Compound  Space group  System  Theory  Surface energy γ [J/m2]
WGe2  Pnma  (210) surface  DFT-r2SCAN  1.94
NaTlS3  Cm  (110) slab  r²SCAN+rVV10  0.29
CIF3  Cmce  (112) slab  r²SCAN+rVV10  0.09
RbLa2Ti2NbO10  P4mm  (103) slab  DFT-r2SCAN  1.01
TiTe3  P2_1/m  (10-1) slab  r²SCAN+rVV10  0.25
ScFe2  Fd-3m  (331) surface  DFT-r2SCAN  2.10
Sn6Se5  C2/m  (10-1) slab  r²SCAN+rVV10  0.20
Sr2Au5Zn5  Pmmm  (013) slab  DFT-r2SCAN  0.87
ZrMnSi2  Immm  (103) surface  DFT-r2SCAN  1.83
Ta2Ni3Ga  P6_3/mmc  (0001) slab  DFT-r2SCAN  2.27
Y10Ge3Bi3  P-62m  (10-12) slab  DFT-r2SCAN  0.96
Mg2TeSe  R3m  (01-18) slab  r²SCAN+rVV10  0.51